Simulation summary

Q: What does r2SCAN+rVV10 give for an interstitial Ag atom (Agᵢ) in 2H-molybdenum ditelluride?
A: The shortest Ag–Te separation, defect charge +1 is 2.81 angstrom and the shortest Ag–Te separation, defect charge 0 is 2.81 angstrom.